According to r2SCAN meta-GGA, the (110) surface of Ta3Ru3Pt2 in Pmmm, no. 47 has a γ_surf of 2.7 J/m².
According to r2SCAN meta-GGA, CaMgGe3O8 in R-3m, no. 166 (spin-unpolarized) has a volumetric mass density of 4.17 g/cm3 and a cohesive energy of 5.16 eV per atom.
At the HSEsol level, ZnIn16Ge7Te32 in I-4, no. 82 shows a ΔHf of -0.2 eV per atom.
At the r²SCAN+rVV10 level, CuMgO2 in C2/m, no. 12 shows a highest magnetic moment on any atom of 0.66 μ_B, a μ_0M_s of 0.00 T and an energy of the lowest non-ferromagnetic order relative to the ferromagnetic state of -8 meV per magnetic atom.
At the r²SCAN+rVV10 level, AgGe2Sb3 in Cc, no. 9 shows a magnetic moment of 0.0 μB per atom.
According to r2SCAN meta-GGA, ordered BeTe0.6Se0.4 in C2, no. 5 has a ΔHf of -0.6 eV per atom.
According to r2SCAN meta-GGA, Na23Ba6Ag in Fm-3m, no. 225 has a bulk modulus B0 of 9 GPa.
At the r²SCAN+rVV10 level, the (332) surface of Th2In in I4/mcm, no. 140 shows a γ_surf of 1.3 J/m².
According to r2SCAN meta-GGA, ZrAl2 in Fd-3m has a magnetic moment of 0.0 μB per atom.
At the r²SCAN+rVV10 level, Pb3CoSn12Te16 in R3m, no. 160 shows a volumetric mass density of 6.82 g/cm3, a ΔE vs. competing phases of 39 meV per atom, a cohesive energy of 3.27 eV per atom and a density of states at the Fermi level of 0.07 per eV per atom.
At the r²SCAN+rVV10 level, the (100) surface of TeF4 (tellurium(IV) fluoride) in P212121, no. 19 shows a γ_surf of 0.3 J/m².
At the r2SCAN meta-GGA level, Ti6Ga2P in P-62m, no. 189 shows a volumetric mass density of 5.32 g/cm3, a ΔE vs. competing phases of -10 meV per atom, a cohesive energy of 4.85 eV per atom and a density of states at the Fermi level of 0.68 per eV per atom.
At the r²SCAN+rVV10 level, Bi6TiO8(PO4)2 in C2 shows a ΔHf of -2.0 eV per atom.
At the r2SCAN meta-GGA level, the (101) surface of CePtSi2 in Cmcm, no. 63 shows a work function Φ of 4.0 eV.
At the r2SCAN meta-GGA level, GaMo4Te4Se4 in F-43m, no. 216 (remark: the magnetic order is undecided) shows a magnetic moment of 0.1 μB per atom.
At the r2SCAN meta-GGA level, the (001) surface of NiPdGe in P4/nmm, no. 129 (spin-unpolarized) shows a work function Φ of 4.4 eV.
Experiment gives CaSnO3 (Pnma) a density of 5.572 g/cm³ (perovskite type, X-ray cell volume). According to r²SCAN+rVV10, orthorhombic calcium metastannate has a volumetric mass density of 5.60 g/cm3, a ΔE vs. competing phases of -31 meV per atom and a cohesive energy of 5.42 eV per atom.
At the r²SCAN+U level, a neutral O vacancy in Li4Mn3Ti5O16 in Cm (O-rich) shows a defect formation enthalpy ΔHf of 3.2 eV.
According to HSE06, as a correction to r²SCAN+rVV10, the (010) surface of orthorhombic calcium zirconium trioxide in Pnma, no. 62 (remark: edges about 0.7 eV deeper on a face of like energy) has an ionization potential from the HSE06 hybrid functional of 6.34 eV and an electron affinity χ of the lowest-energy surface calculated with HSE06 of 0.68 eV.
According to r2SCAN meta-GGA, orthorhombic perovskite yttrium orthocobaltite has a computed Eg^SOC of 1.01 eV.
According to r²SCAN+rVV10, Sc3SbTe2 in Immm has a volumetric mass density of 5.61 g/cm3, a ΔE vs. competing phases of 43 meV per atom, a cohesive energy of 4.65 eV per atom and a density of states at the Fermi level of 0.62 per eV per atom.
At the the study of adsorption in HSE06 (starting from r²SCAN's structures) level, the (131) surface of HfZr5N6 in C2/m, no. 12 shows an O adsorption energy (HSE06) of -0.934 eV.
According to r²SCAN+rVV10, SrGaSiH in P3m1, no. 156 has a shear modulus of elasticity of 48 GPa and a modulus of elasticity of 113 GPa.
At the HSE06 hybrid DFT level, Li10SiP2S12 in P1, no. 1 shows a magnetic moment of 0.0 μB per atom.
At the r2SCAN meta-GGA level, V3GeC in Cmcm, no. 63 shows a bulk modulus B0 of 212 GPa.
At the r2SCAN meta-GGA level, Sr4BiOsV6O22 in P1, no. 1 shows a bulk modulus B0 of 83 GPa.
According to r2SCAN meta-GGA, CdNiAlO4 in C2/c, no. 15 (remark: the magnetic order is undecided) has a magnetic moment of 0.0 μB per atom.
At the r²SCAN+rVV10 level, Sc3Cu2Ga in P-3m1 shows a ΔHf of -0.4 eV per atom.
According to HSE06 hybrid DFT, Cd2GeO4 (cadmium orthogermanate) in Pnma, no. 62 has a min[E_CB2(k) − E_CB1(k)] for k near the CBM (HSE06, up to 5 eV) of 1.69 eV.
At the PBE0 level, FeIn8(PF6)7F6 in P1, no. 1 shows an atomic volume of 18 Å³ per atom.
According to r2SCAN meta-GGA, LiNbO3-type lithium metatantalate has an ε_STH − ε_VBM of 2.25 eV, a self-trapped hole (STH) binding energy of 0.79 eV and a depth of the self-trapped hole level on O of 2.25 eV.
According to HSE06, as a correction to r²SCAN+rVV10, the (010) surface of Na2W2O7 (disodium ditungstate) in Cmc21, no. 36 has an ionization potential from the HSE06 hybrid functional of 7.57 eV and an EA (HSE06) of 4.01 eV.